Ni(dmap)2 adsorbed on Al/Ni-terminated NiAl(110) precovered with 1.2 dmap per nm², 1.64 nm² cell, dmap: 1-dimethylamino-2-propoxide
functional: optB88-vdW//rev-vdW-DF2
remark: the same calculation in rev-vdW-DF2 missed its lab check on clean surfaces; the layer has a lower arrangement that the search missed; the search may have missed a lower arrangement of the layer
adsorption energy ΔE$_{ads}$ (exothermic negative): -2.06 eV
ΔE$_{ads}$ relative to the clean surface (positive = weaker adsorption): 0.27 eV

surface-bound CH$_3$CH$_2$CH$_2$N(CH$_3$)CH$_3$ on aluminum-terminated Ni$_2$Al$_3$(10$\bar{1}$1)
functional: r²SCAN+rVV10//rev-vdW-DF2
remark: the same calculation in rev-vdW-DF2 missed its lab check
adsorption energy ΔE$_{ads}$ (exothermic negative): -1.23 eV
formation energy referenced to gas-phase CH$_4$, NH$_3$ and H$_2$: 3.11 eV

MoO$_2$Cl$_2$ adsorbed on Mo(321) with a precoverage of 12.6 NH nm⁻², 1.11 nm² cell
functional: optB88-vdW//rev-vdW-DF2
remark: the same calculation in rev-vdW-DF2 missed its lab check on clean surfaces; a bond is so stretched that an adsorbate may be little more than its pieces; it may split as it lands
adsorption energy ΔE$_{ads}$ (exothermic negative): -3.51 eV

Ni(EtCp)2 adsorbed on Ni/Si-terminated NiSi(111) precovered with 7.8 Ni per nm², 1.54 nm² cell
functional: r²SCAN+rVV10//rev-vdW-DF2
remark: the same calculation in rev-vdW-DF2 missed its lab check on clean surfaces; an adsorbate's ring lies on the surface, and has nearly left its metal
adsorption energy ΔE$_{ads}$ (exothermic negative): -2.60 eV

SiH$_2$I$_2$ on CoSi$_2$(111) with Si termination and an I precoverage of 6.3 per nm², 1.12 nm² cell
functional: optB88-vdW//rev-vdW-DF2
remark: the same calculation in rev-vdW-DF2 missed its lab check on clean surfaces; the layer has a lower arrangement that the search missed
adsorption energy ΔE$_{ads}$ (exothermic negative): -0.61 eV
ΔE$_{ads}$ relative to the clean surface (positive = weaker adsorption): 0.02 eV

adsorbed Ru(EtCp)2 on an adsorbate-free Ta(110) surface, coverage 0.81 per nm², intact
functional: r²SCAN+rVV10
remark: this method missed its lab check; partly dissociated, with a bond stretched by over 18%; at best metastable, as a reacted form is lower in r2SCAN+rVV10
adsorbate binding energy E$_b$ (more negative = stronger binding): -4.30 eV

Al(CH3CH(CH2)CH3)3 adsorbed on Al-terminated θ-CuAl2(001) precovered with 1.6 Me-amd per nm², 1.83 nm² cell, Me-amd: N,N'-dimethylacetamidinate
functional: RPBE//rev-vdW-DF2
remark: the same calculation in rev-vdW-DF2 missed its lab check on clean surfaces
adsorption energy ΔE$_{ads}$ (exothermic negative): 0.95 eV

CH$_4$ adsorbed on hydroxylated α-Al$_2$O$_3$(1$\bar{1}$02), with 4.1 terminal OH and 4.1 bridging OH per nm², coverage 0.82 per nm², intact
functional: rev-vdW-DF2//r²SCAN+rVV10
remark: not checked against measurements
adsorbate binding energy E$_b$ (more negative = stronger binding): -0.17 eV

O$_3$ on Cl-precovered Ru(0001) (5.9 Cl/nm²), 1.02 nm² cell
functional: optB88-vdW//rev-vdW-DF2
remark: the same calculation in rev-vdW-DF2 missed its lab check on clean surfaces; an adsorbed state may be short-lived; it may split as it lands
adsorption energy ΔE$_{ads}$ (exothermic negative): -2.98 eV

atomic N adsorbed on GaN(0001), with three Cl for every four top Ga atoms, coverage 0.95 per nm²
functional: r²SCAN+rVV10
remark: not checked against measurements; the slab has an unscreened polarization field; at best metastable, as a reacted form is lower in r2SCAN+rVV10; a bond of the surface opens
adsorbate binding energy E$_b$ (more negative = stronger binding): -1.71 eV
adsorption energy using one-half the total energy of free N$_2$ as the zero: 3.08 eV

SiH$_3$Cl on Co/Si-terminated CoSi(100) in the presence of preadsorbed chlorine (8.5 × 10¹⁴ atoms/cm²), 1.17 nm² cell
functional: optB88-vdW//rev-vdW-DF2
remark: the same calculation in rev-vdW-DF2 missed its lab check on clean surfaces; the surface itself rearranges; an adsorbed state may be short-lived
adsorption energy ΔE$_{ads}$ (exothermic negative): -0.37 eV

CH$_3$ adsorbate on RhSi(011) in the MnP structure type (axis setting b < a < c), Si-terminated and precovered with 8.8 Cl atoms per nm², 1.58 nm² cell
functional: optB88-vdW//rev-vdW-DF2
remark: the same calculation in rev-vdW-DF2 missed its lab check on clean surfaces
adsorption energy ΔE$_{ads}$ (exothermic negative): -1.99 eV
ΔE$_{ads}$ relative to the clean surface (positive = weaker adsorption): 0.63 eV

NH$_2$ on P-dimer-terminated InP(100)-(2×2) with an H coverage of one per dimer, coverage 0.72 per nm², intact
functional: HSE06-D3//r²SCAN+rVV10
remark: not checked against measurements; the program warned about an electronic state; a self-trapped state could be lower; the gap nearly closes, so it's sensitive to the cell and method; at best metastable, as a reacted form is lower in r2SCAN+rVV10
adsorbate binding energy E$_b$ (more negative = stronger binding): -1.45 eV

Si3H8 adsorbed on Si-terminated Mo3Si(110) precovered with 3.7 N(CH3)2 per nm², 1.35 nm² cell
functional: rev-vdW-DF2
remark: this method missed its lab check on clean surfaces; the layer rearranges into a higher form than its reference, and a lower one may exist; an adsorbate has partly split; the search may have missed a lower arrangement of the layer
adsorption energy ΔE$_{ads}$ (exothermic negative): -1.52 eV

(CH$_3$)$_3$CNH$_2$(ads) on Ir(111) at a preadsorbed hfac coverage of 1.9 nm⁻², 1.61 nm² cell, hfac: hexafluoroacetylacetonate
functional: r²SCAN+rVV10//rev-vdW-DF2
remark: the same calculation in rev-vdW-DF2 missed its lab check on clean surfaces
adsorption energy ΔE$_{ads}$ (exothermic negative): -2.37 eV

InMe3 adsorbed on Ge(110), with one H on each top Ge atom, coverage 0.74 per nm², intact
functional: r²SCAN+rVV10
remark: not checked against measurements
adsorbate binding energy E$_b$ (more negative = stronger binding): -0.49 eV

SiH3N(CH3)2 adsorbed on Si-terminated C54-TiSi2(111) precovered with 3.9 (Cp) per nm², 1.82 nm² cell
functional: RPBE//rev-vdW-DF2
remark: the same calculation in rev-vdW-DF2 missed its lab check on clean surfaces; it may split as it lands; the layer has a lower arrangement that the search missed
adsorption energy ΔE$_{ads}$ (exothermic negative): 0.20 eV

pyridine adsorbed on β-Si3N4(0001) with 6.0 Cl and 6.0 NH per nm², coverage 0.67 per nm², intact
functional: r²SCAN+rVV10
remark: not checked against measurements
adsorbate binding energy E$_b$ (more negative = stronger binding): -0.33 eV

Si$_3$H$_8$ on NiSi$_2$(111) with Si termination and an Ni precoverage of 15.6 per nm², 1.15 nm² cell
functional: RPBE//rev-vdW-DF2
remark: the same calculation in rev-vdW-DF2 missed its lab check on clean surfaces; an adsorbate has partly split; it may split as it lands
adsorption energy ΔE$_{ads}$ (exothermic negative): -1.79 eV

H$_2$O$_2$ on the unhydroxylated clean wz-ZnO(10$\bar{1}$0) surface, coverage 0.75 per nm², intact
functional: RPBE-D3//r²SCAN+rVV10
adsorbate binding energy E$_b$ (more negative = stronger binding): -1.49 eV

NH2 adsorbed on bare GaSb(110), coverage 0.63 per nm², intact
functional: ωB97M-V//r²SCAN+rVV10
remark: the same calculation in r2SCAN+rVV10 missed its lab check
adsorbate binding energy E$_b$ (more negative = stronger binding): -2.07 eV

Rh(CH$_2$CHCH$_2$)$_3$ on O-precovered Rh(211) (7.9 O/nm²), 1.78 nm² cell
functional: r²SCAN+rVV10//rev-vdW-DF2
remark: the same calculation in rev-vdW-DF2 missed its lab check on clean surfaces; the slab's lower magnetic state isn't used
adsorption energy ΔE$_{ads}$ (exothermic negative): -2.52 eV

WCl5 adsorbed on Si(110), with one H on each top Si atom, coverage 0.80 per nm², intact
functional: r²SCAN+rVV10
remark: not checked against measurements
adsorbate binding energy E$_b$ (more negative = stronger binding): -0.44 eV

CH3 adsorbed on Al-terminated RuAl(100) precovered with 2.5 Me-amd per nm², 1.61 nm² cell, Me-amd: N,N'-dimethylacetamidinate
functional: RPBE//rev-vdW-DF2
remark: the same calculation in rev-vdW-DF2 missed its lab check on clean surfaces
adsorption energy ΔE$_{ads}$ (exothermic negative): -1.71 eV

MoBr$_4$ adsorbed on the silicon-terminated (112) face of tetragonal MoSi$_2$ already covered with 5.6 iodine atoms per square nanometer, 1.24 nm² cell
functional: rev-vdW-DF2
remark: this method missed its lab check on clean surfaces; the surface itself rearranges; the layer rearranges into a higher form than its reference, and a lower one may exist; the search may have missed a lower arrangement of the layer
adsorption energy ΔE$_{ads}$ (exothermic negative): -0.41 eV

W(NtBu)2(NMe2)2 adsorbed on fluorinated bixbyite In2O3(111), with 3.4 bridging F per nm², coverage 0.56 per nm², intact
functional: r²SCAN+rVV10
remark: not checked against measurements; a bond of the surface opens
adsorbate binding energy E$_b$ (more negative = stronger binding): -2.43 eV

HI on Al/Sc-terminated Al$_3$Sc(111) in the presence of preadsorbed iodine (6.0 × 10¹⁴ atoms/cm²), 1.16 nm² cell
functional: optB88-vdW//rev-vdW-DF2
remark: the same calculation in rev-vdW-DF2 missed its lab check on clean surfaces
adsorption energy ΔE$_{ads}$ (exothermic negative): -0.30 eV

SiH2(NEt2)2 adsorbed on fluorinated β-Ga2O3(010), with 2.9 terminal F and 8.7 bridging F per nm², coverage 0.49 per nm², intact
functional: HSE06-D3//r²SCAN+rVV10
remark: not checked against measurements; the surface is metastable, as it has a lower form
adsorbate binding energy E$_b$ (more negative = stronger binding): -2.13 eV